Computed values

At the r²SCAN level, CuAg4 (P4/nmm) shows a field gradient Vzz (Cu) of 0.21 ×10²¹ V/m², a field gradient's asymmetry (Cu) of 0.00, a quadrupole coupling size (Cu) of 1.12 MHz and a highest NQR line (Cu) of 0.562 MHz.
According to r²SCAN, Zr2TiGa2 (Immm) has a theoretical band gap of 0.00 eV.